Calculated properties

formula	system	theory	remark	result
indium nitride (InN)	Ta on the In site ($\mathrm{Ta_{In}}$), charge state +2, free-carrier scattering neglected, defect concentration 1 × 10²⁰ cm⁻³, directionally averaged	PBEsol (partly with r2SCAN force constants) + T-matrix and Boltzmann transport	the same calculation in r2SCAN missed its lab check on dopants that give free carriers; the defect's scattering is probably a little low; from a small supercell, whose images affect the defect strongly; the host's gap nearly or wholly closes in this functional	reduction of the lattice thermal conductivity at 300 K 40 %; added thermal resistivity at 300 K 5.9 m K/kW
amorphous Ga-Zn oxide (Ga:Zn = 5:1)	O atom (bonded to 3 Ga; 3.38 Å from the defect) at an O vacancy holding two H (charge +2; as one H on metal and a hydroxyl; the missing O was bonded to 3 Ga; nearest metals Ga at 1.9 Å, Ga at 2.0 Å, Ga at 2.1 Å, Zn at 3.0 Å and Ga at 3.1 Å)	HSE06 on r2SCAN geometries	such values missed their lab check; a learned potential made the glass	quadrupole coupling C_Q of ¹⁷O 5.76 MHz
bare α-MoO3(010)	ligand transfer O* + GeF4 → O-GeF3* + F*, which hands F to a top Mo atom (originally bonded to 6 O), 1.29 nm² cell	HSE06-D3(BJ)//r2SCAN+rVV10	not checked against measurements; the slab may be too thin	activation barrier (from the adsorbed state) 0.93 eV; transition-state energy (relative to the separated reactants) 0.64 eV; reverse barrier 0.15 eV; overall barrier (largest rise from any state to a later one) 0.93 eV
amorphous mixed oxide of indium, gallium and zinc in the atomic proportions 1:1:4	Zn atom (bonded to 4 O; 3.84 Å from the defect) at an O vacancy (charge 0; the missing O was bonded to 1 In, 1 Ga and 2 Zn; nearest metals Ga at 1.6 Å, Zn at 1.7 Å, In at 2.1 Å, Zn at 2.6 Å and Ga at 3.3 Å)	DFT (r2SCAN)	such values missed their lab check; a learned potential made the glass	quadrupole coupling C_Q of ⁶⁷Zn -25.4 MHz; field-gradient asymmetry η 0.61